First-principles data

[r²SCAN] Ga3IrY2 [P63/mmc], substitutional aluminum impurity at the gallium site, 1 of 18 replaced: density of states within about 0.4 eV of the Fermi energy = 0.432 states/eV per atom
[r2SCAN+rVV10+SOC] VTi2Ta3C6 [P-1], substitutional tungsten impurity at the tantalum site (site 2 of 2), 1 of 6 replaced (remark: doubtful: it includes the strain energy of another functional's geometry): substitution energy = 1.64 eV